DFT results

| crystal | case | method | remark | ΔE_seg (bulk Rh substitutional reference, negative = exothermic segregation) [eV] |
|---|---|---|---|---|
| Nb at the Σ5 (210)[001] symmetric tilt grain boundary in fcc Rh | substituting for Rh 1.8 Å from the boundary plane, one solute atom per 0.81 nm² | r2SCAN meta-GGA | this method missed its lab check | -0.11 |
| interfacial Pt in the Rh(111)/SiO2(0001) coincidence interface (crystalline SiO2, α-quartz structure, O-terminated) | on the most open Rh position, 1 solute per 0.81 nm², 13:4 surface-cell ratio, 13.9° in-plane rotation, SiO2 under -1.5% and -1.5% strain | r2SCAN meta-GGA | not checked against measurements; an idealized interface, with no sites tried inside the SiO2 | -0.14 |
| interfacial Mn in the Rh(111)/N-TiN(111) coincidence interface (N-terminated TiN) | solute replacing the most compressed Rh atom, one per 1.00 nm², 16:13 surface-cell coincidence, 13.9° rotation, strain on TiN -0.4% and -0.4% | r2SCAN meta-GGA | not checked against measurements; an idealized interface, with no sites tried inside the TiN | -0.58 |